Calculated properties

With DFT (r2SCAN), we obtain for CuNbO₃ (space group C2/m, no. 12) a shortest distance from Cu to its first shell of neighbours of 1.799 Å and a longest distance from Cu to its first shell of neighbours of 1.869 Å.